Crystal, Space group, Functional, Result
GaGeSe, R-3m, r2SCAN+rVV10, calculated Kane energy of the transition across the least direct gap 2.96 eV; calculated height of the onset of absorption above the band gap 0.24 eV
Nb5Sb2Te2, C2/m, "PBEsol, at 300 K with vibrations", volume at 300 K with vibrations by PBEsol 21.18 Å³ per atom
CsRb2LuF6, P4_2/n, r²SCAN, density 4.64 g/cm³; cohesive energy 4.73 eV/atom
Sr2Ti2O5, P4_2/mmc, r²SCAN, formation energy -3.2 eV per atom